C at the Mo(110)/TaN(0001) coincidence interface with Ta-terminated WC-type TaN, area per solute 1.05 nm², supercell with 15:14 surface cells, rotation angle 0.4°, in-plane strains in TaN of 1.4% and -0.7%; DFT-r2SCAN (remark: not checked against measurements; an idealized interface, with no sites tried inside the TaN); E_seg,min (from a bulk Mo interstitial site, negative if bound): -2.22 eV
O at the Σ13 symmetric tilt grain boundary of bcc Mo with boundary plane (510) and tilt axis [001], one segregated atom for every 0.76 nm² of boundary; DFT-PBEsol (remark: the same calculation in r2SCAN missed its lab check); E_seg,min (from a bulk Mo interstitial site, negative if bound): -2.52 eV
B-segregated Mo(110)/wz-AlN(000-1) coincidence interface, N-terminated, most compressed Mo site substituted (one solute per 0.84 nm²), 6:5 commensurate cells, misorientation 19.5°, AlN strains 1.4% and -0.6%; DFT-r2SCAN (remark: not checked against measurements; an idealized interface, with no sites tried inside the AlN); solute trapping energy relative to an interstitial site in bulk Mo, negative if trapped: -1.62 eV
O at the Mo(110)/TiN(111) coincidence interface with Ti-terminated TiN, area per solute 0.98 nm², supercell with 14:13 surface cells, rotation angle 0.8°, in-plane strains in TiN of 0.2% and -2.7%; RPBE (remark: not checked against measurements; an idealized interface, with no sites tried inside the TiN); E_seg,min (from a bulk Mo interstitial site, negative if bound): -3.02 eV